DFT results

| crystal | space group | method | result |
|---|---|---|---|
| GaPtBa2 | No. 160 | r2SCAN+rVV10 | plasma energy 2.55 eV; v_F,rms 3.41 ×10⁵ m/s; electrical resistivity times electron MFP 32.3 ×10⁻¹⁶ Ω m²; minimum plasma frequency 1.57 eV; ω_p,max 2.92 eV; ρλ along the most favorable axis 25.5 ×10⁻¹⁶ Ω m² |
| Ni15FeSb4 | No. 123 | DFT-r2SCAN | Fe spin moment magnitude (with SOC) 3.24 μB; total spin magnetic moment with spin-orbit coupling 6.10 μB per formula unit |
| Al4Ag8Y | No. 139 | DFT-r2SCAN | optical absorption per unit volume of a small spherical particle in water between 400 and 700 nm 19 μm²/μm³; optical absorption per unit volume of a small spherical particle in water between 700 and 1350 nm 4.1 μm²/μm³ |
| SnCdAg2SeS3 | No. 8 | r2SCAN+rVV10 | electron effective mass along [100] 0.11 m₀; electron effective mass along the b axis 0.12 m₀; effective electron mass along c* 0.14 m₀ |
| Sn2Ga2Mg3 | No. 12 | DFT-r2SCAN | absorptive part of the interband relative permittivity at 3 eV 26; absorptive part of the interband relative permittivity at 5 eV 3.8 |
| Bi5O7F | No. 2 | r2SCAN+rVV10 | convex hull distance ΔE_hull 47 meV atom⁻¹; cohesive energy E_c 4.03 eV atom⁻¹; ρ 8.84 g cm⁻³; E_form (SOC) -1.288 eV atom⁻¹ |
| SnGa4Mg5 | No. 123 | DFT-r2SCAN | optical absorption per unit volume of a small spherical particle in water between 400 and 700 nm 9.2 μm²/μm³; optical absorption per unit volume of a small spherical particle in water between 700 and 1350 nm 1.9 μm²/μm³ |
| AuPt3Mg4 | No. 166 | DFT-r2SCAN | real part of the dielectric function at 633 nm -14; ε_2 at 633 nm 17 |